Simulation summary

[TASK] near-interfacial V_O defect with one N atom added, a-HfO2 on a-SiO2, in the amorphous HfO2, 2.7 Å away from interface 1 (remark: one site in one model; the glass itself may hold the carrier; the passivant doesn't stay bonded at the defect; the defect moves or rebonds away from this site; includes a wider rearrangement of the stack; the same calculation in HSE06 missed its lab check): (+5/+4) charge transition level above the VBM of amorphous HfO2 = 0.46 eV
[HSE06] extra In atom at an interstitial site near the amorphous HfO2/amorphous In3GaZn2O8 interface, position 0.7 Å into a-In3GaZn2O8 from interface 1, 5 O nearest neighbours at charge +3, 1 Hf + 3 O + 1 Zn nearest neighbours at charge +1 (remark: one site in one model; one charge is only metastable; the glass itself may hold the carrier; this method missed its lab check): (+3/+1) charge transition level above the VBM of amorphous HfO2 = 2.69 eV, trap level (+3/+1) below E_C of a-HfO2 = 2.86 eV
[HSE06] near-interfacial V_O defect with one H atom added, a-HfO2 on a-Al2O3, in the amorphous HfO2, 0.9 Å away from interface 1 (remark: one site in one model; the passivant doesn't stay bonded at the defect; includes a wider rearrangement of the stack; this method missed its lab check): (+3/+1) charge transition level above the VBM of amorphous HfO2 = 3.18 eV
[HSE06] extra O atom at an interstitial site near the amorphous HfO2/amorphous InGa3Zn2O8 interface, host a-HfO2, depth from interface 1: 0.7 Å, bonded neighbors: 2 O at q = +2, 2 Hf and 2 Zn at q = -2 (remark: one site in one model; includes a wider rearrangement of the stack; not converged with the cell's size; this method missed its lab check): (0/-2) charge transition level above the VBM of amorphous HfO2 = 1.41 eV, trap level (0/-2) below E_C of a-HfO2 = 4.14 eV
[HSE06] interstitial hydrogen near the interface between HfO2 and Ge(001), 7.0 Å into Ge from interface 1, upper Ge(001)/HfO2 interface, 2 Ge bonds at q = +1, 1 Ge bonds at q = -1 (remark: one site in one model; a metastable level; this method missed its lab check): (0/-1) charge transition level above the VBM of amorphous HfO2 = 1.97 eV, trap level (0/-1) below E_C of a-HfO2 = 3.59 eV
[HSE06] P vacancy near the interface of HfO2 on InP(001) with In surface termination, depth 8.0 Å into InP from interface 1 (top cation-terminated InP(001)/HfO2 interface), bonded to 4 In (remark: one site in one model; not converged with the cell's size; this method missed its lab check): (+1/-1) charge transition level above the VBM of amorphous HfO2 = 2.85 eV, trap level (+1/-1) below E_C of a-HfO2 = 2.70 eV